{"compound": "Mo/N-terminated β-Mo₂N(001) with adsorbed PF₃", "method": "rev-vdW-DF2", "remark": "this method missed its lab check; some starts fell apart, so it may be short-lived", "adsorption energy ΔE_ads (exothermic negative) [eV]": -1.49, "E_f [HF(g)/PH₃(g)/H₂(g) reference] [eV]": -2.89}
{"compound": "Sn(NMe2)4 adsorbed on amorphous SiO2 with 4.1 Si-CH3 per nm²", "system": "coverage 0.69 per nm², intact", "method": "RPBE-D3//r2SCAN+rVV10", "remark": "not checked against measurements; one small patch, and a learned potential made the glass", "adsorbate binding energy Eb (more negative = stronger binding) [eV]": -0.81}
{"compound": "HfCl₄ on Si₀.₅Ge₀.₅(100)-(2×1):H, one H on every dimer atom", "system": "coverage 0.82 per nm², intact", "method": "r2SCAN+rVV10", "remark": "not checked against measurements; one random arrangement of the alloy", "adsorbate binding energy Eb (more negative = stronger binding) [eV]": -0.51}
{"compound": "Mo(C6H6)2 adsorbed on amorphous Al2O3 with 7.2 OH per nm²", "system": "coverage 0.90 per nm², intact", "method": "RPBE-D3//r2SCAN+rVV10", "remark": "not checked against measurements; one small patch, and a learned potential made the glass; the surface is metastable, as it has a lower form", "adsorbate binding energy Eb (more negative = stronger binding) [eV]": -0.94}